Calculated properties

At the r2SCAN-D4//ωB97X-D3(BJ) level, the gas-phase dissociative electron attachment e⁻ + In(CH2tBu)Cl2 → In(CH2tBu)Cl⁻ + Cl (remark: not checked against measurements) shows a thermodynamic threshold (T = 0 K) of 1.90 eV. At the B2GP-PLYP-D3(BJ)//ωB97X-D3(BJ) level, the gas-phase dissociative electron attachment e⁻ + BMe2(OH) → BMe2 + OH⁻ (remark: not checked against measurements) shows a thermodynamic threshold (T = 0 K) of 4.59 eV.